The band of the bend of SiH bonded to Ge and two Si (2 modes per cell) at the reacting site after the step BH3(g) → BH2* + H* (at two bonded surface atoms (bare Ge and bare Ge)) on otherwise H-passivated (110) surface of Si (lateral cell size 1.3 nm²) was studied in rev-vdW-DF2 (remark: not checked against measurements; the product may have lower forms), where its infrared intensity (per cell, field normal to the surface) equals 1.6 km/mol.
the reaction Co(acac)2* → Co(acac)* + acac* on Co/Si-terminated CoSi(100) precovered with 14.1 Si per nm² (1.56 nm² cell, acac: acetylacetonate) was studied in r2SCAN+rVV10//rev-vdW-DF2 (remark: the same calculation in rev-vdW-DF2 missed its lab check on clean surfaces' barriers; the surface itself rearranges; an adsorbed state may be short-lived; the energy of spin polarization is rev-vdW-DF2's; DFT didn't follow the whole path; the slab's lower magnetic state isn't used; may be off by tenths of an eV, from the treatment of spin; may be bound too weakly, as this method favours another spin), where its activation barrier from the adsorbed reactant equals 1.06 eV.
The band of the Ge-N stretch of N bonded to two C and Ge (mixed with the symmetric N-C stretch of CH3 bonded to N; one mode per cell) at the reacting site after the step Ge-H* + SiMe3(NMe2) → Ge-NMe2* + SiHMe3 on Ge(100)-(2×1):H with one H bonded to each Ge of every dimer (lateral cell size 1.3 nm²) was studied in DFT (PBEsol) (remark: the product may have lower forms), where its mean length of the stretching bonds equals 1.858 Å.
Within r2SCAN meta-GGA, an isolated [100] wire in vacuum, 1.01 nm in diameter, of cubic TaC (Fm-3m, no. 225) (modeled as a periodic Ta16C16 cell of 32 atoms) (remark: this method missed its lab check on elements' work functions) is found to have a work function of 3.63 eV.
Within HSE06 ΔSCF on r2SCAN+rVV10 geometries, a surface O atom (bonded to 2 Ta, and to Zr of the adsorbate; 2.6 Å below the adsorbate-free surface's top heavy atom) beside the adsorbed product of the step O-Zr(NMe2)3* + H2O → O-Zr(NMe2)2(OH)* + HNMe2 (earlier: Zr(NMe2)4 binds at O-H and loses NMe2 as HNMe2) on a-Ta2O5 (4.7 OH/nm²) (0.79 nm⁻² coverage) (remark: its lab check passed, but had no case like this; one small patch, and a learned potential made the glass; the surface is metastable, as it has a lower form; one NMe2 had taken a further hydrogen beforehand, which the equation doesn't show; the product may have lower forms) is found to have a core-level O 1s binding energy (from the vacuum level of the adsorbate-free surface, calibrated to one measured line) of 535.68 eV and a core-level O 1s binding-energy shift (relative to the substrate's own line) of 0.36 eV.
Within LAK ΔSCF on r2SCAN geometries, a Ta atom (bonded to 5 N at 2.22 to 2.28 Å; 1.8 Å from the defect's centre; 4.4 Å into the electrode from the electrode's outer plane) at an N vacancy (4.4 Å into the electrode from the electrode's outer plane) in a stack of a-Al2O3 between two TaN(001) contacts (4.8 extra O/nm²) (remark: atoms' shifts narrowly missed their lab check; one small model of the interface; the stack has a lower, rebuilt form) is found to have a core-level Ta 4f binding-energy shift (relative to the same atom without the defect) of -0.71 eV.
antipolar orthorhombic (Pbca) ZrO2 with Si on 3.12% of the cation sites and Sn on 3.12% of the cation sites (stress-free, one quasi-random Zr30SiSnO64 cell) was studied in r2SCAN meta-GGA (remark: not checked against measurements), where its energy relative to the polar Pca21 phase equals 9.0 meV per formula unit.
Interstitial O next to a Zr-for-Si substitution in low quartz (SiO2) (energetically preferred configuration in each charge state) was studied in HSE06 hybrid DFT (remark: depends on the cell's size; not checked against measurements), where its change in formation energy at a hydrostatic volume change of -1.5% (charge -2, Fermi level at the valence band top) equals 138 meV, its change in formation energy at a hydrostatic volume change of +1.5% (charge -2, Fermi level at the valence band top) equals -148 meV, its change in formation energy at -2% biaxial strain in the (001) plane (charge -2, Fermi level at the valence band top) equals 347 meV, its change in formation energy at -1% strain under uniaxial stress along [100] in the most favourable orientation (charge -2, Fermi level at the valence band top) equals 0 meV and its change in formation energy at +1% strain under uniaxial stress along [100] in the most favourable orientation (charge -2, Fermi level at the valence band top) equals -168 meV.
the gas-phase ligand exchange ScHBr2 + SiH4 → ScH2Br + SiH3Br was studied in collision-limit rate theory on PW6B95-D3(BJ)//ωB97X-D3(BJ) (remark: not checked against measurements; no saddle was found, and the real rate may be far lower), where its log10 of an upper bound on the rate constant in cm³ molecule⁻¹ s⁻¹ (100 °C, high-pressure limit) equals -29.4, its log10 of an upper bound on the rate constant in cm³ molecule⁻¹ s⁻¹ (200 °C, high-pressure limit) equals -24.9, its log10 of an upper bound on the rate constant in cm³ molecule⁻¹ s⁻¹ (300 °C, high-pressure limit) equals -22.0 and its log10 of an upper bound on the rate constant in cm³ molecule⁻¹ s⁻¹ (400 °C, high-pressure limit) equals -19.9.
Within PBE0-D3(BJ)/SMD//B3LYP-D4, Ge–Ge oxidation in Ge(GeH3)(OH)F–GeH3 (Ge cluster model) by CH3CO3H(aq) (1 M etchant, +3 explicit H2O, multi-step oxidation) (remark: this method missed its lab check) is found to have a Gibbs energy of the reactant complex relative to the separated reactants (25 °C) of 15.5 kJ/mol, a Gibbs energy of the first transition state relative to the separated reactants (Ge-O forms and 3 H transfers, 25 °C) of 49.8 kJ/mol, a Gibbs energy of the intermediate relative to the separated reactants (adduct, 25 °C) of 43.2 kJ/mol, a Gibbs energy of the second transition state relative to the separated reactants (Ge-O forms, Ge-Ge breaks, O-O breaks and H transfer, 25 °C) of 85.5 kJ/mol and a Gibbs energy of the product complex relative to the separated reactants (25 °C) of -353.3 kJ/mol.
Within r2SCAN ΔSCF, Zn on In's site next to Zr on In's site in bixbyite In2O3 (Ia-3) (charge 0, on the In site with 6 O at 2.18 Å and the In site with 6 O at 2.13 to 2.23 Å, atom: O with 2 In at 2.13 to 2.19 Å, 1 Zr at 2.14 Å and 1 Zn at 2.24 Å, 2.1 Å from the defect) (remark: such values missed their lab check) is found to have a core-level O 1s binding-energy shift (relative to the perfect crystal) of -0.14 eV, an initial-state part of the O 1s shift (relative to the perfect crystal) of -0.21 eV and a final-state (screening) part of the O 1s shift (relative to the perfect crystal) of 0.07 eV.
Within r2SCAN-D4/SMD//B3LYP-D4 with 12 explicit outer waters, the aqueous reduction half-cell reaction [TiF(OH)3(H2O)2] + H⁺ + e⁻ ⇌ [TiF(OH)2(H2O)3] (remark: the method's mean absolute error on like measurements is 0.30 V) is found to have a standard reduction potential vs SHE of -0.68 V.